{"compound": "LaHgI5", "space_group": "Cm", "method": "HSE06+D3", "calculated Eg (direct) [eV]": 2.24, "calculated band gap with SOC [eV]": 1.90, "mass per unit volume [g/cm^3]": 5.91, "formation energy with respect to competing phases [meV/atom]": 46}